Simulation summary

[r²SCAN+rVV10+SOC] La6AuGa (C2/m), Zn substituting for Ga, 1 in 4 (remark: doubtful: the cells may differ in a second way, such as a distortion that only some of them made, so their differences needn't come from the stated change): density of states within about 0.4 eV of the Fermi energy = 1.144 states/eV per atom
[SOGGA] Ag3Al5 (P4mm), Pb substituting for Al (site 5 of 5), 1 in 20: density of states within about 0.4 eV of the Fermi energy = 0.332 states/eV per atom
[DD-r²SCANH] Mg2ScSbO6 (R3, no. 146), V_Mg^{0} (site 2 of 2), 40-atom cell: calculated widest gap in the density of states around E_F = 4.715 eV, calculated electronic gap between occupied and empty levels = 1.118 eV, total magnetic moment per cell = 2 Bohr magnetons, largest atomic spin magnetic moment = 0.331 Bohr magnetons
[r2SCAN] BaHg2Ga3 (P6/mmm, no. 191): density of states within about 0.4 eV of the Fermi energy = 0.381 states/eV per atom
[PBEsol] La2PTe (R3m), neutral Te interstitial, 28-atom cell: density of states within about 0.4 eV of the Fermi energy = 0.436 states/eV per atom
[HSE06] LaPd7As2 (I4/mmm), (100) surface, 4.1 Å film (remark: doubtful: it includes the strain energy of another functional's geometry): γ_surf = 1.07 J/m^2
[MS-B86bl] ScAlNb2O8 (Cm, no. 8), Al_Nb^{0} (5-fold site), 36-atom cell: total magnetic moment per cell = 2 Bohr magnetons, largest atomic spin magnetic moment = 0.684 Bohr magnetons
[v2-sregTM] Pb3CdSn2Te6 (Pm, no. 6), O_i^{0}, 24-atom cell: density of states within about 0.4 eV of the Fermi energy = 0.341 states/eV per atom
[r2SCAN] Ba2SrReO6 (I4/m, no. 87): net magnetic moment μ = 0.10 μB/atom
[PBEsol] Ca2Y4Au4ZnAgIn6 (Imm2, no. 44): density of states within about 0.4 eV of the Fermi energy = 0.376 states/eV per atom, highest zone-center phonon frequency of the computed cell = 204.8 1/cm, energy of mixing ΔE_mix (reference states: CaY2Au2AgIn3 and CaY2Au2ZnIn3, both in space group Imm2) = -2.026 meV per atom
[PBEsol] MgVO3 (Cmcm): cell parameter a = 5.235 angstrom, cell length b = 10.14 angstrom, c-axis length = 5.219 angstrom, density = 2.954 g cm⁻³, ⟨d_NN⟩ = 1.824 angstrom, average distance between Mg and its 5 nearest neighbours = 2.025 angstrom
[HSE06] Ba4Zn4P2BiSbO2 (P1, no. 1) (remark: doubtful: it includes the strain energy of another functional's geometry): formation energy from the elements = -1.20 eV/atom
[r2SCAN] K2Na3AuO4 (C2/m, no. 12), V_Na^{0} (site 1 of 2), 30-atom cell: total magnetic moment per cell = 1 Bohr magnetons, largest atomic spin magnetic moment = 0.147 Bohr magnetons
[HSE06] ordered Hg0.75Zn0.25S, (010) slab, about 8 Å thick (on the ordered crystal's own axes): calculated band gap = 1.92 eV
[r²SCAN+SOC] ζ′-Au5Sn: density of states within about 0.4 eV of the Fermi energy = 0.274 states/eV per atom
[WC] ordered Hf0.5Ti0.5Te2 (Imma, no. 74): density of states within about 0.4 eV of the Fermi energy = 0.440 states/eV per atom
[r2SCAN] Ti2V2C3 (C2/m, no. 12), (010) surface, 7.5 Å film: work function = 3.36 eV
[PBEsol] Fe3Ni4Ga (Fmmm, no. 69): net magnetic moment μ = 1.17 μB/atom
[PBEsol] MgMnSe2O8 (I-4m2, no. 119), Mg_Se^{0} (site 2 of 2), 36-atom cell (remark: doubtful: two programs disagree under PBEsol): largest atomic spin magnetic moment = 4.371 Bohr magnetons
[rVV10] 1T-niobium disulfide, C_S, 5.56% C: density of states within about 0.4 eV of the Fermi energy = 0.514 states/eV per atom
[r²SCAN+rVV10] W2Mo8Cr (C2/m, no. 12), (001) surface, 13.4 Å film: γ_surf = 4.10 J/m^2
[r2SCAN] HfZrAs2S2 (Imm2, no. 44), (100) surface, 3.6 Å film: ⟨d_NN⟩ = 2.410 angstrom, slab thickness d between the centres of the outermost atoms = 2.816 angstrom, minimum distance between any two atoms = 2.392 angstrom
[AM05] Cs2GeBr5I (I4mm, no. 107) (remark: doubtful: it includes the strain energy of another functional's geometry): formation energy from the elements = -1.33 eV/atom
[r²SCAN-L] TiSnSe2Te2 (P2/m, no. 10), nanosheet, 1 layer (remark: doubtful: the k-mesh, or the interpolation on it, may be too coarse): density of states within about 0.2 eV of the Fermi energy = 0.283 states/eV per atom